- P21/c monoclinic phase of Hf0.5Zr0.5O2 with Ga dopants on 3.12% of cation sites and P co-dopants on 3.12%, fully relaxed, single Hf15Zr15GaPO64 SQS: r²SCAN+rVV10 mean Born effective charge of Ga 3.62 e, mean Born effective charge of Hf 5.18 e, mean Born effective charge of Zr 5.22 e, mean Born effective charge of P 4.14 e, mean Born effective charge of O -2.56 e
- wurtzite GaN with Zn on 25% of the cation sites and Sn on 25% of the cation sites, stress-free, one quasi-random Ga24Zn12Sn12N48 cell: r²SCAN+rVV10 (remark: the gap is narrow, which makes responses unsure) mean Born effective charge of Ga (perpendicular to c) 2.71 e, mean Born effective charge of Ga (along c) 2.82 e, mean Born effective charge of Zn (perpendicular to c) 2.00 e, mean Born effective charge of Zn (along c) 2.13 e, mean Born effective charge of Sn (perpendicular to c) 3.28 e, mean Born effective charge of Sn (along c) 3.54 e
- calcium- and germanium-codoped wurtzite GaN, with 4.17% and 4.17% of cation sites occupied, respectively, fully relaxed, single Ga44Ca2Ge2N48 SQS: r²SCAN+rVV10 mean Born effective charge of Ga (perpendicular to c) 2.64 e, mean Born effective charge of Ga (along c) 2.77 e, mean Born effective charge of Ca (perpendicular to c) 2.16 e, mean Born effective charge of Ca (along c) 2.29 e, mean Born effective charge of Ge (perpendicular to c) 3.09 e, mean Born effective charge of Ge (along c) 3.20 e